Simulation summary

With GGA-PBEsol, we obtain for a single W adatom on the Cu(100) surface whose outermost layer is one-quarter Cr (remark: the adatom is metastable, as it's lower once it enters or rearranges the surface; functionals disagree on its spin; the added element's arrangement is assumed) a distance to the nearest Cr atom (at its lowest site) of 2.00 Å, a height above the clean surface's outermost atom (at its lowest site) of 1.36 Å, a Bader charge (at its lowest site) of 0.15 e and a magnitude of its Hirshfeld spin moment (at its lowest site) of 0.54 μB.